Q: What does r²SCAN give for a Si monovacancy in the vicinity of the Si0.5Ge0.5(001)/SiO2 interface with Si0.5Ge0.5 biaxially strained to the Si lattice parameter (0.9 Å into the Si0.5Ge0.5 from interface 1, at a site bonded to 1 Ge + 2 O + 1 Si) (remark: one site in one model; shallow levels aren't counted; the defect moves or rebonds away from this site)?
A: The stable charge with the Fermi level at the VBM of Si0.5Ge0.5 is 0.00 e and the stable charge with the Fermi level at the CBM of Si0.5Ge0.5 is -1 e.